First-principles data

| compound | symmetry | case | method | result |
|---|---|---|---|---|
| GaBAs2 | P-4m2 | - | DFT (PBEsol) | Debye temperature from elastic wave velocities 446.0 K |
| ordered Sc₀.₅In₀.₅N | P4/mmm | - | DFT (PBEsol) | mean atomic volume 11.9 Å³ per atom |
| ordered AlSe₀.₅S₀.₅ | R3m | - | PET-OMAD-S+D3(BJ) (machine-learned potential) | elastic constant C44 14.49 GPa; Poisson's ratio from the Hill-averaged bulk and shear moduli 0.243 |
| L12-ordered AgAu₃ | - | - | DFT (PBE) | formation enthalpy -0.04 eV/atom |
| gold | - | -1% isotropic strain within the (001) plane | EAM (force field) | elastic strain energy 0.774 meV/atom; average in-plane stress (tensile positive) -0.757 GPa |
| GeSi3 | P-4m2 | -2.4% biaxial strain in the (001) plane, other dimensions held | DFT (r2SCAN) | calculated minimum vertical band gap 0.831 eV |
| Ta₂RhAl₅ | P4/mmm | in the W₂RhAl₅ lattice | DFT (PBE) | density of states within about 0.2 eV of the Fermi energy 0.544 states/eV per atom |
| Ti₂AlB | P6₃/mmc | - | DFT (PBEsol) | elastic constant C33 225.9 GPa; elastic constant C44 83.82 GPa; Poisson's ratio from the Hill-averaged bulk and shear moduli 0.234; isotropic aggregate VP 7.591 km/s; vt (polycrystal) 4.472 km/s; Debye temperature from elastic wave velocities 602.1 K |